Simulation summary

Crystal, Space group, System, Method, Remark, Result
the reaction CH3CO* → CH2CO* + H* on Co(0001), -, -, optB88-vdW//rev-vdW-DF2, not checked against measurements, reaction energy (each species adsorbed separately) 0.23 eV
MoSi2-type Hf2Cu, I4/mmm, r2SCAN structure, PBEsol + Boltzmann transport with a constant mean free path, not checked against measurements, "transverse orbital magnetoresistance Δρ/ρ (averaged over three axes, with field times mean free path at 100 T nm) 2.1 %; transverse orbital magnetoresistance Δρ/ρ (averaged over three axes, with field times mean free path at 1000 T nm) 54 %; longitudinal orbital magnetoresistance Δρ/ρ (averaged over three axes, with field times mean free path at 100 T nm) 1.0 %; longitudinal orbital magnetoresistance Δρ/ρ (averaged over three axes, with field times mean free path at 1000 T nm) 17 %"
non-crystalline In–Ga–Zn oxide with [In]:[Ga]:[Zn] = 4:2:3, -, metal atom (of those within 4 Å) whose 1s level changes most at interstitial H (charge +1), r²SCAN ΔSCF, "not checked against measurements; a learned potential made the glass; without the cell's charged background, about 0.2 eV higher per unit of positive charge; some sites include a lasting rearrangement of the glass", "core-level Zn 2p binding-energy shift (relative to its element's mean in the defect-free film, mean over 11 sites where that is Zn) 0.30 eV; core-level Zn 2p binding-energy shift (relative to its element's mean in the defect-free film, lowest of 11 sites where that is Zn) -0.01 eV; core-level Zn 2p binding-energy shift (relative to its element's mean in the defect-free film, highest of 11 sites where that is Zn) 0.71 eV"
α-cristobalite SiO2(101) with 4.9 single silanols per nm², -, "etch step (*O)3GeF + HF(g) + H2O(g) → (*O)2GeF2 + *OH + H2O(g) (HF breaking the Ge-O back bond, with H2O as the proton's relay; Ge in place of the reacting Si atom), 1.63 nm² cell", rev-vdW-DF2//r²SCAN+rVV10, r2SCAN+rVV10 missed its lab check on barriers; a barrierless path may exist; a higher saddle may lie on the way; a lower path may exist; the saddle covers only a later part of the step, activation barrier (from the adsorbed state) 1.02 eV; transition-state energy (relative to the separated reactants) -0.31 eV
amine-functionalized monoclinic HfO2(001) bearing 3.8 bridging NH2 and 3.8 bridging OH groups per square nanometer, -, "C atom (in C5H7O2; bonded to O and 2 C; one of 2 alike) of reacted acetylacetone (enol) (split into C5H7O2 (on Hf) and H (on N)), adsorbed at an areal density of 0.95/nm²", PBEsol ΔSCF on r²SCAN+rVV10 geometries, "not checked against measurements; the surface is metastable, as it has a lower form; other products may be lower; less sure, as electrons probably drifted into a level that the hole pulls down", "core-level C 1s binding-energy shift (relative to C bonded to O and 2 C in gaseous Hacac, 1.25, 1.43 and 1.50 Å from its heavy neighbours) -1.09 eV"
gas-phase dissociation TiCl4(SMe2)⁻ → TiCl3(SMe2) + Cl⁻, -, -, ωB97M-V//ωB97X-D3(BJ), not checked against measurements; far from the other functionals, dissociation energy at 0 K 2.38 eV
Si–Ge bond oxidation in Si(GeH3)2(OH)-GeH3 (SiGe cluster model) by aqueous H2O2, -, "reactants plus 3 explicit H2O, etchant conc. 1 M, multistep oxidative route", r²SCAN-D4/SMD//B3LYP-D4, this method missed its lab check, "Gibbs energy of the reactant complex relative to the separated reactants (25 °C) 16.0 kJ/mol; Gibbs energy of the first intermediate relative to the separated reactants (adduct, 25 °C) 63.1 kJ/mol; Gibbs energy of the second transition state relative to the separated reactants (H transfer, 25 °C) 64.2 kJ/mol; Gibbs energy of the second intermediate relative to the separated reactants (adduct, 25 °C) 59.8 kJ/mol; Gibbs energy of the third transition state relative to the separated reactants (Ge-O forms, Si-Ge breaks, O-O breaks and 3 H transfers, 25 °C) 49.8 kJ/mol; Gibbs energy of the product complex relative to the separated reactants (25 °C) -422.3 kJ/mol"
a-Si:H with 10 at.% H (H12Si108 model), -, one HCl molecule, transition-state theory on r²SCAN+rVV10, "not checked against measurements; a learned potential made the glass; for the intact gas, which may also react with the glass; may be too low, as a cell with no path isn't counted; uncertain by an order of magnitude or more; a real film may be far more permeable", "log10 of the permeability in mol/(m s Pa) (dilute gas, 25 °C, median over 2 cells) -56.7; log10 of the permeability in mol/(m s Pa) (dilute gas, 200 °C, median over 2 cells) -41.5; log10 of the permeability in mol/(m s Pa) (dilute gas, 400 °C, median over 2 cells) -33.8"
(01-12) surface of α-AlF3 at its hexacoordinate site, -, "ligand transfer F* + Zn(CH3)2 → CH3* + ZnF(CH3), which hands CH3 to a top Al atom (originally bonded to 6 F), 1.92 nm² surface cell", RPBE//r²SCAN+rVV10, r2SCAN+rVV10 missed its lab check on barriers; a higher saddle may lie on the way; a lower path may exist; the barrier may be largely the molecule's release from another site; the saddle may be that of another motion, "activation barrier (from the adsorbed state) 1.79 eV; transition-state energy (relative to the separated reactants) 1.69 eV; reverse barrier (from the adsorbed products) -0.21 eV; overall barrier (largest rise from any state to a later one, desorption included) 2.00 eV"
H-terminated Si(001)-(2×1) under −1.5% in-plane strain, -, "reaction Si2H6(g) + H* → SiH3* + SiH4(g) (exchange with a surface group; the molecule's Si atom gives one of its own H atoms to the leaving group, and takes the surface's) at a surface Si atom, 2.29 nm² surface cell", rev-vdW-DF2//r²SCAN+rVV10, not checked against measurements, "activation barrier (from the adsorbed state) 1.74 eV; transition-state energy (relative to the separated reactants) 1.41 eV; reverse barrier (from the adsorbed products) 1.87 eV; overall barrier (largest rise from any state to a later one, desorption included) 1.74 eV"
Hf_Ta in a-TaN, -, average over sites, PBEsol on r²SCAN geometries, not checked against measurements; a learned potential made the glass, substitution energy (against bulk Hf and bulk Ta) -0.88 eV
cleavage of the Si–N bond of the silicon nitride cluster model Si(NH2)3-N(SiH3)2 by H3PO4 in aqueous solution, -, "3 extra explicit H2O, [etchant] = 1 M, associative pathway", PBE0-D3(BJ)/SMD//B3LYP-D4, this method missed its lab check, Gibbs energy of the product complex relative to the separated reactants (25 °C) -101.2 kJ/mol
interstitial O in amorphous In-Ga-Zn oxide (In:Ga:Zn = 2:1:2), -, mean over sites, HISS, "a learned potential made the glass; not checked against measurements, and a related check on crystals missed", transition level below conduction band (0/-2) 1.15 eV; transition level above valence band (0/-2) 2.07 eV
InGaZnO4, P2/m, "interstitial O, with its cations ordered, net spin 0 μB at charge +2 and 1 μB at charge +1", HISS, "one vibration describes it poorly; the carrier changes its orbital on the way; from an extrapolated curve; such barriers missed their lab check, and real ones can be far lower", Marcus capture barrier (electron capture at charge +2) 0.04 eV; Marcus capture barrier (hole capture at charge +1) 0.56 eV
gas-phase reaction Co(dmap)2 → Co(dmap) + dmap, -, dmap: 1-dimethylamino-2-propoxo, ωB97M(2)//PBE0-D3(BJ), not checked against measurements; far from the other functionals, bond dissociation enthalpy at 298 K 516.7 kJ/mol
protonolysis reaction RhCl(CO)2(g) + N2H4(g) → Rh(NH2NH)(CO)2(g) + HCl(g), -, -, ωB97X-D3(BJ), -, Rh-Cl distance (reacting bond in the first reactant) 2.24 Å; Rh-Cl Mayer bond order (reacting bond in the first reactant) 0.84; Hirshfeld charge on the Rh in the first reactant 0.27 e; H-N distance (reacting bond in the second reactant) 1.02 Å; H-N Mayer bond order (reacting bond in the second reactant) 0.99
amorphous SiC:H with a hydrogen content of 42 at.% (simulation cell Si40C44H60), -, "reaction Si-H + H2O → Si-OH + H2 of one molecule with one Si-H bond, one typical 1.48 Å bond, first coordination shell of the target Si: 1 × H at 1.48 Å and 3 × C at 1.87, 1.89, 1.90 Å, leaving H 1-fold coordinated by Si", PBE0-D3(BJ) on r²SCAN+rVV10 geometries, not checked against measurements; the glass is a bond-switching model, energy of the molecule beside the bond before it reacts (relative to the free gas and the empty glass) -0.31 eV
an isolated pair of neutral Mg and P atoms, -, "lowest electronic state found, spin-unrestricted", scalar-relativistic r²SCAN, -, expectation value of S² (0.4 Å apart) 1.63; expectation value of S² (0.45 Å apart) 0.76; expectation value of S² (0.5 Å apart) 0.75; expectation value of S² (0.6 Å apart) 0.76; expectation value of S² (0.7 Å apart) 0.76; expectation value of S² (0.8 Å apart) 0.76
reaction AlH(NH3)(g) + e⁻ → Al(NH3)⁺(g) + H(g) + 2e⁻, -, -, CCSD(T)//ωB97X-D3(BJ), not checked against measurements, thermochemical threshold energy at 0 K 8.05 eV
CHF3/TiN(100) adsorption system with a bare substrate, -, "adsorbed as the whole molecule, 0.86 per square nanometre", r²SCAN+rVV10, this method missed its lab check; the program warned about an electronic state, adsorption energy (negative if bound) -0.43 eV
BN, F-43m, "Zn on B's site, in its lowest form at each charge", HSE06 hybrid DFT, not checked against measurements, transition level above the valence band top at a hydrostatic volume change of -1.5% (+1/0) 0.078 eV; transition level above the valence band top at a hydrostatic volume change of +1.5% (+1/0) 0.075 eV; transition level above the valence band top at -2% biaxial strain in the (001) plane in the most favourable orientation (+1/0) 0.049 eV; transition level above the valence band top at -1% strain under uniaxial stress along [110] in the most favourable orientation (+1/0) 0.014 eV; transition level above the valence band top at +1% strain under uniaxial stress along [110] in the most favourable orientation (+1/0) 0.058 eV
"amorphous Si2N2O with surface coverages of 1.7 nm⁻² for NH2, 3.4 nm⁻² for OH and 3.4 nm⁻² for NH", -, "reaction N-H* + Ru(EtCp)2 → N-Ru(EtCp)* + EtCpH (Ru(EtCp)2 = bis(ethylcyclopentadienyl)ruthenium), 1.18 nm² supercell", r²SCAN+rVV10, not checked against measurements; its edge-sharing tetrahedra may be unusually reactive; one patch of a glass that a learned potential made; the slab has a lower form, "reaction energy (from the separated reactants to the adsorbed products) 0.61 eV; reaction energy (from the separated reactants to the separated products) 2.56 eV; reaction energy (from the separated reactants to the separated products, with the surface annealed) 2.08 eV; desorption energy of the gaseous product 1.95 eV"
amorphous In2O3, -, "O atom (of a hydroxyl; neighbours In at 2.20 Å (which has 5 O), In at 2.21 Å (5 O), In at 2.62 Å (6 O); H at 0.995 Å; 1.0 Å from the defect) at interstitial H (charge +1; as a hydroxyl; nearest metals In at 2.6 Å, In at 2.7 Å, In at 2.8 Å, In at 2.9 Å and In at 3.1 Å), 1 eV broadening, energy scale calibrated to ZnO's measured peak", LAK with a full core hole on r²SCAN geometries, not checked against measurements; a learned potential made the glass, peak cross-section of the O K-edge absorption (1st of 2 peaks) 0.74 Mb; peak cross-section of the O K-edge absorption (2nd of 2 peaks) 1.19 Mb
N at the coincidence interface of Ru(0001) with N-terminated WC-type TaN(0001), -, "one impurity atom per 1.01 nm², near-coincidence match of 16:13 surface cells, in-plane rotation 13.9°, misfit accommodated by straining TaN 2.2% and 2.2%", GGA-PBEsol, "not checked against measurements; an idealized interface, with no sites tried inside the TaN", segregation energy from an interstitial site in bulk Ru (negative if bound) (most stable site) -0.58 eV